Simulation summary

We ran r²SCAN+rVV10 on SbAs3Te6 in R3m, #160 and found that its shear modulus is 22 GPa and its Young's modulus is 54 GPa.
We ran DFT (r2SCAN) on ZnMnF6 in R-3, #148 and found that its shear modulus is 34 GPa and its Young's modulus is 78 GPa.
We ran DFT (r2SCAN) on PrPd2Ga in Pnma and found that its shear modulus is 34 GPa and its Young's modulus is 92 GPa.
We ran DFT (r2SCAN) on PbSn3O8 in Immm, #71 and found that its shear modulus is 84 GPa and its Young's modulus is 219 GPa.
When Ti2WPd in Fm-3m, #225 is calculated with DFT (r2SCAN), the shear modulus is 83 GPa and the Young's modulus is 217 GPa.
We ran DFT (r2SCAN) on Li2BeSiS4 in Pc, #7 and found that its shear modulus is 29 GPa and its Young's modulus is 73 GPa.
When tavorite LiMn(PO4)(OH) is calculated with DFT (r2SCAN), the shear modulus is 57 GPa and the Young's modulus is 143 GPa.
When BiGaTeO6 in P312, #149 is calculated with DFT (r2SCAN), the shear modulus is 68 GPa and the Young's modulus is 178 GPa.
We ran DFT (r2SCAN) on TbNb2Fe9 in R-3m and found that its shear modulus is 88 GPa and its Young's modulus is 220 GPa.
We ran r²SCAN+rVV10 on RbAlO2 in Fd-3m, #227 and found that its shear modulus is 47 GPa and its Young's modulus is 122 GPa.
We ran DFT (r2SCAN) on MnB4 in Pnnm, #58 and found that its shear modulus is 263 GPa and its Young's modulus is 602 GPa.
We ran DFT (r2SCAN) on La3Ta2N6 in I4/mmm and found that its shear modulus is 91 GPa and its Young's modulus is 231 GPa.
When Fe7Co in R-3m, #166 is calculated with DFT (r2SCAN), the shear modulus is 69 GPa and the Young's modulus is 185 GPa.
When CaMg2F6 in C2/m, #12 is calculated with DFT (r2SCAN), the shear modulus is 35 GPa and the Young's modulus is 90 GPa.
When SrIrP in P2_13, #198 is calculated with DFT (r2SCAN), the shear modulus is 35 GPa and the Young's modulus is 96 GPa.
We ran DFT (r2SCAN) on Ag2MgGeS4 in I-4, #82 and found that its shear modulus is 16 GPa and its Young's modulus is 45 GPa.
We ran DFT (r2SCAN) on BaCrF7 in P2_1/c, #14 and found that its shear modulus is 14 GPa and its Young's modulus is 36 GPa.
We ran DFT (PBEsol) on HfNi12Zn3 in Im-3m, #229 and found that its shear modulus is 84 GPa and its Young's modulus is 221 GPa.
When In5SnSb3Te in C222_1, #20 is calculated with r²SCAN+rVV10, the shear modulus is 20 GPa and the Young's modulus is 52 GPa.
When TaSn2 in Fddd, #70 is calculated with DFT (r2SCAN), the shear modulus is 53 GPa and the Young's modulus is 137 GPa.
When Sm3InN in Pm-3m is calculated with DFT (r2SCAN), the shear modulus is 62 GPa and the Young's modulus is 150 GPa.
When PrPt8P2 in C2/m, #12 is calculated with DFT (r2SCAN), the shear modulus is 56 GPa and the Young's modulus is 153 GPa.
We ran r²SCAN+rVV10 on Tl2MnCl4 in I4/mmm and found that its shear modulus is 7 GPa and its Young's modulus is 20 GPa.
When TiTc2Sb in Fm-3m, #225 is calculated with r²SCAN+rVV10, the shear modulus is 112 GPa and the Young's modulus is 289 GPa.